Simulation summary

compound & case & functional & remark & result \\
\hline
an isolated pair of neutral Fe and Tc atoms & lowest electronic state found, head-on collision, by centre-of-mass energy & scalar-relativistic Hartree-Fock & not checked against measurements & distance of closest approach at 10 eV 1.646 Å; distance of closest approach at 30 eV 1.285 Å; distance of closest approach at 100 eV 1.013 Å; distance of closest approach at 300 eV 0.800 Å; distance of closest approach at 1000 eV 0.599 Å; distance of closest approach at 3000 eV 0.4191 Å \\
anatase titania & Cu$_{\mathrm{i}}$ diffusion, path: the lowest for long-range travel, charge +2 & PBEsol & the supercell may bias an open shell's anisotropy; not checked against measurements & strain derivative of the migration barrier for biaxial strain in the (001) plane (tensile positive) 29 meV/%; (∂E$_m$/∂ε)_min over orientations, uniaxial stress along [100], tension positive -47 meV/%; maximum strain derivative of the migration barrier over orientations, uniaxial stress along [100] (tensile strain positive) 71 meV/% \\
initially bare NiSi(010), in the setting Pnma, whose b is the shortest axis, after adsorbing 3.5 I per nm² & reaction I(g) → I(surface), 1.13 nm² cell & rev-vdW-DF2//r2SCAN+rVV10 & not checked against measurements; a rebuilt layer, which a real surface needn't reach; the starting surface has a lower form & integral reaction energy at this coverage, averaged from zero coverage -2.66 eV \\
3-cation-layer free-standing (110) slab of α-PbO$_2$-structured GeO$_2$ (Pbcn) & 4.3 x 5.3 x 4.8 Å reference cell for hkl, uncovered surfaces & r2SCAN+rVV10 & the same calculation in HSE06 missed its lab check; the k-mesh can miss a band edge & ionization energy from the bulk VBM averaged over both surfaces 8.27 eV \\
(111) face of bare platinum & ordered monolayer of the thiol C11H24S (R-SH → RS* + ½ H2, R = undecyl), Γ = 5 molecules nm⁻², 1/cell & rev-vdW-DF2 & this kind of calculation missed its lab check; such tilts were far too large & tail tilt angle θ from the surface normal 33 ° \\
interstitial H near the interface of amorphous HfO2 on amorphous In3GaZn2O8 & 6.3 Å into the amorphous In3GaZn2O8 from interface 1, bonded to 1 O at charge +1, bonded to 2 In at charge -1 & TASK & one site in one model; its depth differs with its charge; the same calculation in HSE06 missed its lab check & effective Hubbard correlation energy U of the defect at charge 0 -3.64 eV \\
Si-terminated C54 TiSi$_2$(111) slab with N substituted at one Si site 3.1 Å below the surface & off-site relaxation of N, indices for a cell with a < b < c & RPBE on rescaled rev-vdW-DF2 geometries & the same calculation in rev-vdW-DF2 missed its lab check on pure metals; the clean surface is partly reconstructed; a host atom moved far off its site & ΔE$_{sub}$ (N from NH$_3$(g) − 3/2 H$_2$(g), Si to Si(s)) 2.68 eV \\
α-cristobalite SiO2(101) with 4.9 F per nm² & etch step (*O)2SiF2 + HF(g) + HF(g) → (*O)SiF3 + *OH + HF(g) (HF breaking the Si-O back bond, with a second HF as the proton's relay; once the site has reacted with 1 HF), 1.63 nm² cell & rev-vdW-DF2//r2SCAN+rVV10 & not checked against measurements; a better way to the gas may need less & desorption energy of the gas-phase product 0.24 eV \\
thermal ALD of CuAl2 on Al-terminated θ-CuAl2(001) from [CuI]3, then Al(CH3)3, then H2 & doses: 10 Pa for 2 s then 100 Pa for 10 s then 100 Pa for 10 s, with 5 s purges & a mean-field microkinetic model on r2SCAN+rVV10//rev-vdW-DF2 (worse than guessing on published processes) & this model missed its lab check; growth from the precursor alone may be false; saturation is unsure, as dense layers rebuild the surface; unlimited, CVD-like growth from an endless supply of gas, with solid C favoured; the co-reactant alone keeps depositing its own metal & net Al gain per ALD cycle at a substrate temperature of 400 °C 100 atoms/nm²; net Cu gain per ALD cycle at a substrate temperature of 400 °C 53 atoms/nm² \\
In-Zn-O in the amorphous phase (In:Zn at. ratio 2:1) & O atom (bonded to 3 In and 1 Zn; 3.54 Å from the defect) at interstitial H (charge +1; as a hydroxyl; nearest metals Zn at 2.3 Å, In at 2.6 Å, In at 2.7 Å, In at 2.8 Å and In at 2.8 Å) & r²SCAN & not checked against measurements; a learned potential made the glass; without the cell's charged background, about 0.2 eV higher per unit of positive charge; with the core hole its sign may differ & initial-state contribution to the O 1s binding energy shift from the average over O atoms in the defect-free film 0.32 eV; O 1s BE shift (initial state only, same atom, defective minus pristine) 0.27 eV \\
ZrO$_2$:Ge (Pca2₁, Ge on 6.25% of cation sites) & (111)-oriented film at +2% epitaxial strain, biaxial, one Zr$_{30}$Ge$_2$O$_{64}$ special quasirandom structure, uniform switching through the t-phase & HSE06 on r2SCAN+rVV10 geometries & the polar phase is strongly distorted; the tetragonal structure is distorted & calculated energy gap (at the transition state) 5.50 eV \\
SiCl$_2$CH$_2$CHCH$_2$* → CH$_2$CHCH$_2$* + SiCl$_2$* on Si-terminated PtSi(011) (lattice parameters b < a < c) & - & harmonic transition-state theory on rev-vdW-DF2 & this method missed its lab check on barriers & lg(k$_{fwd}$/s⁻¹) at 200 °C 1.0; lg(k$_{fwd}$/s⁻¹) at 300 °C 3.4; lg(k$_{fwd}$/s⁻¹) at 400 °C 5.1; log10 of the reverse reaction rate per site in s⁻¹ at unit coverages and 300 °C 4.8 \\